Simulation summary

We ran DFT-HSE06 on orthorhombic TbMnO₃ (remark: the highest polar mode's) and found that its TO phonon wavenumber at the Brillouin zone centre is 590 cm-1.